First-principles data

Fe5CoTe6 (R-3) was studied in r²SCAN, where its largest spin moment on one atom equals 3.036 μB and its energy of mixing from CoTe and FeTe in the P63/mmc structure equals -20.81 meV/atom. Within PBEsol, K2CoF2Br2 (C2/m) is found to have a largest spin moment on one atom of 2.432 μB. H4FeO2Br2 (#12) was studied in PBEsol, where its largest spin moment on one atom equals 3.366 μB. Within LDA+U, CaMnBr4Cl2 (#5) is found to have a largest spin moment on one atom of 3.496 μB. Within MS1, Cs2VI3F (#71) (+1% strain applied along the [010] axis) is found to have a largest spin moment on one atom of 2.692 μB. GdVO4 (#125) (-3% strain applied along the [110] axis) was studied in PBEsol+U, where its largest spin moment on one atom equals 6.848 μB. Within LDA, TiNiIrSn (I-4m2) (on the lattice of TiIrRhSn) is found to have a largest spin moment on one atom of 0.000 μB. PRhF6 (R-3) was studied in WC, where its largest spin moment on one atom equals 1.764 μB.